According to harmonic transition-state theory on rev-vdW-DF2, the reaction IrO(EtCp)* → IrO* + (EtCp)* on Ir(100) (remark: this method missed its lab check on barriers) has a log10 of the reverse reaction rate per site in s⁻¹ at unit coverages and 300 °C of -2.5.
According to harmonic transition-state theory on r2SCAN+rVV10//rev-vdW-DF2, AlH<sub>3</sub>Cl(a) → AlH<sub>2</sub>Cl(a) + H(a) on the Mo(110) facet (remark: the same calculation in rev-vdW-DF2 missed its lab check on barriers; the path may not begin at the reactant's pose; no saddle was found on the path) has a log10 of the reverse reaction rate per site in s⁻¹ at unit coverages and 300 °C of 6.7.
At the harmonic transition-state theory on RPBE//rev-vdW-DF2 level, the reaction HCOOH* → HCOO* + H* on Rh(211) precovered with 2.8 CH2CHCH2 per nm² (1.07 nm² cell) shows a log10 of the reverse reaction rate per site in s⁻¹ at unit coverages and 300 °C of 6.4.
According to harmonic transition-state theory on rev-vdW-DF2, the reaction Ru(PhEt)(chd)* + O* → Ru(chd)* + cyclo[C(CH2CH3)CH(O)CHCHCHCH]* on Ru(10-11) (PhEt: ethylbenzene, chd: 1,3-cyclohexadiene) (remark: this method missed its lab check on barriers; an adsorbate's ring lies on the surface, and has nearly left its metal; a lower path, on which other bonds change too, may exist; only an estimate, as no saddle converged) has a log10 of the reverse reaction rate per site in s⁻¹ at unit coverages and 300 °C of -16.4.
According to harmonic transition-state theory on RPBE//rev-vdW-DF2, the surface reaction CH<sub>3</sub>C(CH<sub>3</sub>)C(CH<sub>3</sub>)CH<sub>3</sub>_ads → CH<sub>3</sub>C(CH<sub>2</sub>)C(CH<sub>3</sub>)CH<sub>3</sub>_ads + H_ads on RuAl(110), Al/Ru termination has a log10 of the reverse reaction rate per site in s⁻¹ at unit coverages and 300 °C of 4.0 and a log10 of the reactive sticking coefficient at 300 °C of -13.0.
According to harmonic transition-state theory on r2SCAN+rVV10//rev-vdW-DF2, the reaction SiH3CH3* → CH3* + SiH3* on Si-terminated tetragonal MoSi2(112) precovered with 3.6 (Cp) per nm² (1.65 nm² of surface per periodic cell) (remark: the same calculation in rev-vdW-DF2 missed its lab check on clean surfaces' barriers; the layer rearranges into a higher form than its reference, and a lower one may exist; the barrier may be too high, as the path starts above the reactants' lowest state; the search may have missed a lower arrangement of the layer) has a log10 of the reverse reaction rate per site in s⁻¹ at unit coverages and 300 °C of -10.8.
According to harmonic transition-state theory on RPBE//rev-vdW-DF2, the SiH<sub>3</sub>CH<sub>3</sub>* → SiH<sub>2</sub>CH<sub>3</sub>* + H* step on Si-terminated CoSi<sub>2</sub>(111) at an N,N'-diisopropylacetamidinate (iPr-amd) precoverage of 1.3 nm⁻² (1.49 nm² cell, iPr-amd: N,N'-diisopropylacetamidinate) has a log10 of the reverse reaction rate per site in s⁻¹ at unit coverages and 300 °C of 0.6 and a log10 of the reactive sticking coefficient at 300 °C, neglecting site blocking by the layer of -19.6.
At the harmonic transition-state theory on r2SCAN+rVV10//rev-vdW-DF2 level, SiH<sub>2</sub>I<sub>2</sub>* → SiH<sub>2</sub>I* + I*, Co/Si-terminated CoSi(100), 0.6 iPr-dad nm⁻² precoverage (1.56 nm² cell, iPr-dad: 1,4-diisopropyl-1,4-diazabutadiene) (remark: the same calculation in rev-vdW-DF2 missed its lab check on clean surfaces' barriers; the energy of spin polarization is rev-vdW-DF2's; the slab's lower magnetic state isn't used) shows a log10 of the reverse reaction rate per site in s⁻¹ at unit coverages and 300 °C of 4.7.